First-principles data

PbVO3Cl (Pnma) | r²SCAN+rVV10 | enthalpy of formation: -2.14 eV per atom
Ba2LaRu0.5Bi0.5O6 (P-1), substitutionally disordered alloy | r2SCAN | enthalpy of formation: -2.62 eV per atom
Co2Mn0.25Ta0.75Al (Fm-3m), substitutionally disordered alloy | r2SCAN | enthalpy of formation: -0.47 eV per atom
orthorhombic ZrSnSeS3 (Pmn21) | r²SCAN+rVV10 | enthalpy of formation: -1.06 eV per atom
BeZnSn2As4 (I-4) | r2SCAN | enthalpy of formation: -0.25 eV per atom
Ni2.25Ag0.75Pt (Pm-3m), substitutionally disordered alloy | r2SCAN | enthalpy of formation: 0.05 eV per atom
Zr0.625Cr0.375O2 (P21/c), substitutionally disordered alloy | r2SCAN | enthalpy of formation: -3.02 eV per atom
GdV0.5Fe0.5O3 (Pnma), substitutionally disordered alloy | r²SCAN+U | enthalpy of formation: -3.02 eV per atom